Calculated properties

isolated Sb adatom at the A-type step (square microfacet) of Re(0001) by transition-state theory on RPBE with r2SCAN+rVV10's prefactor (remark: the same calculation in r2SCAN+rVV10 missed its lab check on barriers) => jump rate per path over the step edge to the lower terrace at 25 °C 3e+07 s⁻¹, jump rate per path over the step edge to the lower terrace at 100 °C 2.8e+08 s⁻¹, jump rate per path over the step edge to the lower terrace at 250 °C 3.6e+09 s⁻¹, jump rate per path over the step edge to the lower terrace at 400 °C 1.5e+10 s⁻¹
Zn and W co-doped wurtzite GaN (12.5% and 4.17% of cation sites, respectively), zero stress, single Ga₄₀Zn₆W₂N₄₈ SQS, lowest-energy unconstrained switching path found, 48 f.u. reversed by DFT (LDA) (remark: not checked against measurements) => barrier height for polarization switching 105.3 meV per formula unit
hydroxyl-covered (0001) plane of α-phase Al₂O₃ with 15.3 × 10¹⁴ bridging OH groups per cm², ordered monolayer of the aminosilane C10H12F5NSi (O-H* + R-SiMe2(NMe2) → O-SiMe2R* + HNMe2, R = pentafluorophenyl), coverage 2.04 molecules nm⁻², 2 per surface cell by optB88-vdW on rev-vdW-DF2 geometries (remark: this kind of calculation missed its lab check; such changes were mostly too negative) => work function shift ΔΦ on coating (vacuum-level step, excluding band bending) 0.98 eV
4H-SiC, titanium–chlorine complex (TiSi–ClC), lowest-energy structure taken separately for each charge by DFT-r2SCAN (remark: the spin is unsure; not checked against measurements) => lowest principal value of the force dipole tensor at defect charge q = +1, Fermi level at the top of the valence band (positive when it dilates the crystal) 10.1 eV, intermediate principal component of the defect elastic dipole in charge state +1, Fermi energy at the valence-band maximum, positive for a defect that expands the host 28.9 eV, P1 in the +1 charge state for EF = Ev (elastic dipole principal values ordered P1 ≥ P2 ≥ P3, positive for dilatation of the crystal) 32.4 eV
AlN, sodium substitutional on aluminum (NaAl), charge 0, spin 1, about Cs symmetry, nucleus: Al with 4 N at 1.87 to 1.91 Å, 1.91 Å from the atom with the most spin, mean of 2 alike by DFT-HSE06 (remark: the isotropic part lacks core polarization) => ²⁷Al isotropic hyperfine coupling constant -12.0 MHz, ²⁷Al dipolar hyperfine coupling b (A∥ = a_iso + 2b) 0.54 MHz
elementary step CF₃CCHC(CF₃)O* → CF₃CCHC(CF₂)O* + F* on the Al/Cu-terminated θ-CuAl₂(101) surface by harmonic transition-state theory on rev-vdW-DF2 (remark: this method missed its lab check on barriers) => log10 of the rate constant of the forward reaction in s⁻¹ at 200 °C 10.9, log10 of the rate constant of the forward reaction in s⁻¹ at 300 °C 11.2, log10 of the rate constant of the forward reaction in s⁻¹ at 400 °C 11.4, log₁₀(k_−1/s⁻¹), reverse step, per site with θ = 1 for each reacting adsorbate, T = 300 °C -1.3
Zr_ad on free-standing ML h-BN by DFT-HSE06 (remark: such sites, shapes and spins missed their lab check) => net magnetic moment from spin at q = 0 4 μB, d(Zr–N) to the nearest neighbour at q = 0 2.55 angstrom, q_Bader(Zr), charge state 0 0.39 e, net magnetic moment from spin at q = -1 1 μB, d(Zr–B) to the nearest neighbour at q = -1 2.29 angstrom, q_Bader(Zr), charge state -1 0.15 e
indium zinc oxide (amorphous, 1 In per 5 Zn), O atom (neighbours Zn at 1.84 Å (which has 3 O), Zn at 1.96 Å (4 O), Zn at 1.96 Å (4 O), Zn at 2.21 Å (5 O)), defect-free, melt-quenched sample 6, broadened by 1 eV, energy scale aligned to the experimental peak of ZnO by LAK with a full core hole on r2SCAN geometries (remark: not checked against measurements; a learned potential made the glass) => O K-edge XANES peak height (absolute cross section, peak 1 of 2) 0.91 Mb, oxygen K-edge photoabsorption cross section at peak 2 of 2 0.60 Mb
Si(100)-(2×1) fully covered by NH₂–Si–Si–H dimers, all oriented the same way within the row, etch step (*Si)2(*SiH)Si(NH2) + HCl(g) → (*Si)2SiCl(NH2) + *SiH2 (HCl breaking the Si-Si dimer bond), in-plane cell area of 1.18 nm² by HSE06-D3(BJ)//r2SCAN+rVV10 with a ωB97M-V cluster correction (remark: r2SCAN+rVV10 missed its lab check on barriers; a higher saddle may lie on the way) => transition-state energy minus the sum of the isolated reactant energies 0.80 eV, Ea,rev 2.02 eV
gallium zinc oxide (amorphous, 1 Ga per 2 Zn), O atom (bonded to 4 Zn; 2.96 Å from the defect) at an O vacancy (charge 0; the missing O was bonded to 1 Ga and 3 Zn; nearest metals Zn at 1.6 Å, Zn at 1.7 Å, Ga at 1.8 Å, Zn at 2.3 Å and Zn at 3.5 Å) by DFT-r2SCAN (remark: not checked against measurements; a learned potential made the glass; with the core hole its sign may differ) => initial-state O 1s core-level shift (CLS) from the mean O binding energy in the defect-free film -0.08 eV, initial-state chemical shift of the O 1s XPS binding energy from the same atom's defect-free value -0.01 eV
MgO, zinc substitutional on magnesium (ZnMg), charge +1, spin 1/2, about D2h symmetry, nucleus: Mg with 6 O at 2.07 to 2.13 Å, 2.13 Å from the atom with the most spin, mean of 4 alike by DD-PBE0 on HSE06 geometries (remark: the isotropic part lacks core polarization) => isotropic HFCC of magnesium-25 1.15 MHz, ²⁵Mg axial hyperfine parameter b (A∥ = a + 2b) 0.07 MHz
non-crystalline La₂Si₂O₇, one H2 molecule, static geometry at the minimum-energy site of one simulation cell, centre 2.7 Å from the closest atom of the guest-free glass, closest contact H···O = 2.48 Å by r2SCAN+rVV10 (remark: a learned potential made the glass) => molecular Bader charge -0.01 e, intramolecular bond length 0.749 angstrom, maximum atomic displacement of the glass 0.09 angstrom, deformation energy of the glass 0.01 eV
β-Si₃N₄(101̄0) with 4.5 × 10¹⁴ NH₂/cm² and 4.5 × 10¹⁴ NH/cm², etch step (*N)3SiF + HF(g) + NH3(g) → (*N)2SiF2 + *NH + NH3(g) (HF breaking the Si-N back bond, with NH3 as the proton's relay), in-plane cell area of 1.32 nm² by HSE06-D3(BJ)//r2SCAN+rVV10 with a CCSD(T) cluster correction (remark: not checked against measurements) => co-adsorption energy of the two reactant molecules (negative if bound) -1.22 eV, reaction energy from separated reactants to separated products -0.23 eV, ΔE_rxn from isolated reactants to adsorbed products (before desorption) -0.68 eV
F on O's site in amorphous In-Ga-Zn oxide (In:Ga:Zn = 2:2:1), mean over sites by HISS (remark: a learned potential made the glass; not checked against measurements; a lower hop is often missed; one hop doesn't show how mobile it is) => lowest energy barrier for one F jump between sites at charge state +1 1.79 eV
cubic CoSi₂ [Fm3̄m], palladium substitutional on silicon (PdSi) by DFT-r2SCAN => QTAIM atomic charge q(Pd) -0.34 e, local magnetic moment on Pd 0 μB, relaxation volume 5.1 Å3, nearest Pd–Co separation 2.36 angstrom, nearest Pd–Si separation 2.70 angstrom
gaseous HfO2, name: hafnium dioxide by binary-encounter-Bethe (BEB) theory on G0W0 levels//ωB97X-D3(BJ) (remark: not checked against measurements) => σ_ion (total, electron impact, 10 eV) 0.0922 Å², σ_ion (total, electron impact, 12 eV) 0.891 Å², σ_ion (total, electron impact, 15 eV) 2.41 Å², σ_ion (total, electron impact, 20 eV) 4.41 Å², σ_ion (total, electron impact, 30 eV) 6.78 Å², σ_ion (total, electron impact, 50 eV) 8.75 Å²
an In vacancy near the interface of Al2O3 on As-terminated In0.5Ga0.5As(001), 2.3 Å into the In0.5Ga0.5As from interface 2, the lower As-terminated (001) face of In0.5Ga0.5As against Al2O3, at a site bonded to 4 As by DFT-HSE06 (remark: one site in one model; one charge is only metastable; the defect moves or rebonds away from this site; this method missed its lab check; includes rebonding) => vertical charge transition level above the In₀.₅Ga₀.₅As VBM (charge -1 → 0) 0.38 eV, relaxation energy after the vertical transition from charge -1 to 0 0.48 eV, configuration coordinate displacement ΔQ for the 0/-1 transition 7.2 amu^½ Å
PF₃-precovered Mo(110) (3.6 PF₃ per nm²) with adsorbed NH₂, A = 1.12 nm² by r2SCAN+rVV10//rev-vdW-DF2 (remark: the same calculation in rev-vdW-DF2 missed its lab check on clean surfaces) => formation energy referenced to gas-phase NH₃ and H₂ -1.37 eV, weakening of adsorption relative to the clean surface (positive if weaker) -0.07 eV
hexagonal TaN [P6̄m2], Ar bound to the N vacancy by PBEsol on rescaled r2SCAN geometries (remark: not checked against measurements; the small cell strains the interstitial, raising its energy; a lower, broken-up form of the interstitial isn't counted) => log10 of the vacancy concentration per host atom required to trap 50% of the Ar at 100 °C -104.9, log10 of the vacancy concentration per host atom required to trap 50% of the Ar at 400 °C -57.9, log10 of the vacancy concentration per host atom required to trap 50% of the Ar at 800 °C -36.2
the reaction CF3C(O)2CHC(CF3)O* → hfac* + O* on Ir(100), hfac: hexafluoroacetylacetonate by r2SCAN+rVV10//rev-vdW-DF2 (remark: the same calculation in rev-vdW-DF2 missed its lab check) => intrinsic activation energy of the surface step, from the adsorbed reactant 0.33 eV
gallium zinc oxide (amorphous, 5 Ga per 1 Zn), O atom (neighbours Ga at 1.81 Å (which has 4 O), Ga at 1.93 Å (5 O), Zn at 1.97 Å (4 O); 2.85 Å from the defect) at an O vacancy (charge +2; the missing O was bonded to 2 Ga and 1 Zn; nearest metals Ga at 1.6 Å, Ga at 2.4 Å, Zn at 2.8 Å, Ga at 3.4 Å and Ga at 3.6 Å), 1 eV broadening, energies calibrated against the measured ZnO peak by r2SCAN with a full core hole (remark: not checked against measurements; a learned potential made the glass) => O K-edge XANES peak height (absolute cross section, peak 1 of 3) 1.42 Mb, oxygen K-edge photoabsorption cross section at peak 2 of 3 0.49 Mb, oxygen K-edge X-ray absorption cross section at peak 3 of 3 0.50 Mb
InAs [F-43m], under a constant hydrostatic tension of 2 GPa, in tension along [100], other stresses relaxed, stress and strain counted from the hydrostatic state by DFT-r2SCAN => dilatation at 1% applied strain in tension 0.4 %, dilatation at 2.5% applied strain in tension 0.9 %, dilatation at 5% applied strain in tension 1.9 %, dilatation at 7.5% applied strain in tension 2.9 %, dilatation at 10% applied strain in tension 4.1 %, dilatation at 12.5% applied strain in tension 5.4 %
α-cristobalite SiO2(101) with 4.9 single silanols per nm², band of the Hf-N stretch of N bonded to two C and Hf (mixed with the rock of CH3 bonded to N; symmetric N-C stretch of CH3 bonded to N; the higher in wavenumber of 2 such; one mode per cell) at the reacting site after the step O-H* + HfCp(NMe2)3 → O-Hf(C5H5)(NMe2)2* + HNMe2, 1.6 nm² cell by r2SCAN+rVV10 (remark: the product may have lower forms) => average interatomic distance in the bonds that stretch 2.011 angstrom, axial component of the bond's Cartesian interatomic force constant 19.5 eV/Å², contrib. of named motion to band 42 %
CHCHCCH(O)CH₂CHCC* dissociation into CHCHCCHO* and CH₂CHCC* on Rh(100) by harmonic transition-state theory on optB88-vdW//rev-vdW-DF2 (remark: the same calculation in rev-vdW-DF2 missed its lab check on barriers) => log10 of the rate constant of the forward reaction in s⁻¹ at 200 °C 8.4, log10 of the rate constant of the forward reaction in s⁻¹ at 300 °C 9.4, log10 of the rate constant of the forward reaction in s⁻¹ at 400 °C 10.1, log₁₀(k_−1/s⁻¹), reverse step, per site with θ = 1 for each reacting adsorbate, T = 300 °C 0.3